DFT results

Compound; System; Theory; Remark; Energy change on going from the separated reactants to the separated products [eV]
alpha-cristobalite SiO2 (101) surface, single silanol coverage 4.9 /nm²; "reaction O-Hf(NEt2)3* + O → O-Hf(NEt2)2(NEtCHMe)* + OH (hydrogen abstraction by a radical; following O-H* + Hf(NEt2)4 → O-Hf(NEt2)3* + HNEt2; the grafted Hf is bonded to one O and one OH of the surface), in-plane supercell area 1.63 nm²"; HSE06-D3(BJ)//r2SCAN+rVV10; not checked against measurements; -0.64